Simulation summary

At the HSE03 level, a two-dimensional structure of As2STe2 (remark: doubtful) shows an ionization energy of 6.16 eV.
At the optB88-vdW level, a two-dimensional structure of ordered W0.5Mo0.5O2 shows an ionization energy of 6.87 eV.
According to r2SCAN+rVV10+SOC, a sheet of PbO (+1.5% biaxial strain in its plane) has an ionization energy of 4.99 eV.
According to PBEsol, a sheet of BiSbTe3 has an ionization energy of 5.12 eV.
At the PBE level, a sheet of SnSO4 (+0.5% biaxial strain in its plane) shows an ionization energy of 7.94 eV.
According to r²SCAN, a two-dimensional structure of Hf3S5Te has an ionization energy of 6.16 eV.
According to PBE, a two-dimensional structure of PtHf4S8TeSe (+1.5% biaxial strain in its plane) has an ionization energy of 5.26 eV.
According to PW91, a sheet of PtSe2 has an ionization energy of 5.77 eV.
At the PBEsol level, a two-dimensional structure of NiO8Cl2 shows an ionization energy of 7.78 eV.
According to PBEsol, a two-dimensional structure of BiSbSe2Te has an ionization energy of 5.60 eV.
According to PBE0@PBE, a two-dimensional structure of ordered In0.5Ga0.5Se (remark: doubtful) has an ionization energy of 6.80 eV.
According to PBE, a two-dimensional structure of ordered W0.75Mo0.25S2 (+1% uniaxial strain in its plane, at right angles to a shortest lattice vector) has an ionization energy of 5.65 eV.